Calculated properties

## PtN2O2 [R-3m], (0001) in-plane biaxial strain of +4.5%
r²SCAN+D3(BJ) results
volume: 14.1 Å³/atom

## Hf4Si3GeS4 [I-42m]
rVV10 results
bulk modulus: 127 GPa

## TiVTaS6 [P3m1]
r²SCAN+D3(BJ) results
magnetic moment: 0.12 μB/atom

## Fe-Mg-Sn compound Fe3MgSn2 [P6/mmm]
GGA-PBEsol results
formation energy: 0.07 eV/atom

## Sn2Ge3 [R3m]
r²SCAN+SOC results
formation energy: 0.05 eV/atom

## NbHf3CN2 [I4mm]
GGA-PBEsol results
density of states within about 0.2 eV of the Fermi level: 0.367 states/eV per atom
shear modulus (Hill average): 124.2 GPa
Young's modulus (Hill average): 317.4 GPa
elastic constant C11: 427.8 GPa
elastic constant C12: 172.4 GPa
elastic constant C13: 128.4 GPa

## AsCl2Br [P1]
PET-OMat-S+D3(BJ) (machine-learned potential) results
shear modulus (Hill average): 3.44 GPa
Young's modulus (Hill average): 8.76 GPa
Poisson's ratio (Hill average): 0.273

## magnesium lead sulfide (Mg3Pb4S7) [R-3m], uniaxial [0001] strain of +2.25%, laterally clamped
r²SCAN+SOC results
density of states within about 0.4 eV of the Fermi level: 0.048 states/eV per atom

## Cu2SiTe2S [Cm]
HSE results
theoretical band gap: 0.00 eV

## BaO3 [Aea2]
GGA-PBEsol results
hole mass (harmonic mean over directions): 2.307 m_e
shear modulus (Hill average): 17.74 GPa
Young's modulus (Hill average): 47.84 GPa
Poisson's ratio (Hill average): 0.349
longitudinal speed of sound in a polycrystal: 4.029 km/s

## LuGaAl2O6 [R3m]
HSE results
theoretical band gap: 4.64 eV

## SrV2O6 [C2/m]
GGA-PBEsol results
hole mass (harmonic mean over directions): 1.500 m_e
shear modulus (Hill average): 44.14 GPa
Young's modulus (Hill average): 109.2 GPa
transverse speed of sound in a polycrystal: 3.284 km/s
elastic Debye temperature: 462.4 K